Simulation summary

crystal	space group	functional	energy of formation [eV per atom]	measured
Ta₂CoO₇	C2/c	r²SCAN+U+rVV10	-2.40	-
HBO2	P32	r²SCAN+rVV10	-1.97	HBO2 (phase not stated): formation enthalpy = -794.25 kJ/mol (298.15 K)
VSc₂CoN₄	P2₁/c	r2SCAN	-1.34	-
Bi₄Sn₃Ba₃	Cmmm	r2SCAN	-0.56	-
MnTaNb2S6	Cmcm	r²SCAN+rVV10	-1.29	-
Ir₃Ru	Pm-3m	r2SCAN	-0.04	-
Fe₄BaO₇	P6₃/m	r2SCAN	-1.98	-
Cs4(OCN)Cl3	I4mm	r2SCAN	-1.75	-